Computed values

| crystal | symmetry | theory | remark | result |
|---|---|---|---|---|
| NaBeAs | P-6m2, #187 | PET-MAD-S 1.6 (machine-learned potential) | without LO-TO splitting | top zone-centre optical mode 580 cm^-1 |
| W2TaMo3 | P2/m, #10 | r2SCAN | - | D(E) averaged from about 0.2 eV below to about 0.2 eV above EF 0.386 states/eV per atom; Drude ħω_p (rms average over x, y and z) 7.144 eV; direction-averaged ρλ 8.774 10⁻¹⁶ Ω m² |